Calculated properties

At the mBJ level, HfFe2Ge [Fm-3m] shows a hole mass (harmonic mean over directions) of 0.356 m_e.